Computed values

When a vacant O site in yttrium gallium garnet (Y₃Ga₅O₁₂) is calculated with r2SCAN with HSE06 band edges (remark: further charges may be stable), the unpaired electrons (charge +2) is 0.00, the unpaired electrons (charge +1) is 1 and the unpaired electrons (charge 0) is 0.00.

We ran r2SCAN+rVV10 on the (011̄20) surface plane of CdGa₄Sb₄S (R3m, #160) (Ga₄Sb₄-terminated, with CdS beneath and, on the other side, CdS-terminated, with Ga₄Sb₄ beneath) and found that its mean surface energy is 0.66 J/m² and its mean tensile surface stress averaged over directions is 0.5 N/m.

We ran hybrid DFT (HSE06) on C₁₃H₇CdNO₅ (P1̄, #2) and found that its calculated layer band gap is 4.24 eV.

When a Mg-on-Na antisite defect in Na₁₄Mg₂Te₉ (P3̄, #147) (2c lattice site at (0, 0, 0.25) in reduced coordinates) is calculated with r2SCAN+rVV10 with HSE06 band edges (remark: further charges may be stable), the unpaired electrons (charge +1) is 0.00 and the unpaired electrons (charge 0) is 1.

We ran DFT (r2SCAN) on the (101̄2) surface plane of Zr₂Fe₃Ge (P6₃/mmc, #194) (Zr-terminated, with 2 Fe, Zr and Fe beneath) and found that its work function is 3.41 eV.

We ran r2SCAN with HSE06 band edges on Zr-site Ta in ferroelectric orthorhombic ZrO₂ and found that its emission width at 300 K (hole capture at charge 0) is 0.60 eV.

We ran DFT (r2SCAN) on the (011̄2) surface plane of SrCa₃Mg₈ (R3m, #160) (SrCa-terminated, with 2 Mg beneath and, on the other side, terminated by 6 Mg, with 2 Ca beneath) and found that its mean surface energy is 0.73 J/m² and its mean tensile surface stress averaged over directions is 0.3 N/m.

We ran hybrid DFT (HSE06) on a C–N defect pair (C_Si–N_O) in quartz (SiO₂) (P3₂21, #154) (remark: some electrons of C_Si(-2) may be the host's own; the host may rearrange around C_Si(-2)) and found that its binding energy (positive if they attract) (Fermi level at the conduction band's bottom) is 0.30 eV.